According to PBEsol+DMFT, CoPt3Ni2Al5Cd [C2/m] (close pair) (remark: not the ground state) has a maximum long-time d-shell magnetic moment in the paramagnetic phase of 0.817 μ_B and a largest instantaneous d-electron local moment of 1.491 μ_B.

At the PBEsol+DMFT level, a neutral W vacancy (next to 3 Mo, 4 Ta and 7 W) in Ta₂W₄Mo [R3̄m] (28-atom host supercell) shows a maximum long-time d-shell magnetic moment in the paramagnetic phase of 0.061 μ_B and a largest instantaneous d-electron local moment of 1.705 μ_B.

According to PBEsol+DMFT, a Cl dopant on an O site (next to 1 Nb) in Mg₃Nb₂O₈ [C2/m] (1 out of 16) has a maximum long-time d-shell magnetic moment in the paramagnetic phase of 0.719 μ_B and a largest instantaneous d-electron local moment of 1.504 μ_B.

According to PBEsol+DMFT, a Cu dopant on a Ni site (site 1 of 4) in Co₂PtNi₉ [P4/mmm] (11.1% Cu substitution) has a maximum long-time d-shell magnetic moment in the paramagnetic phase of 1.390 μ_B and a largest instantaneous d-electron local moment of 1.777 μ_B.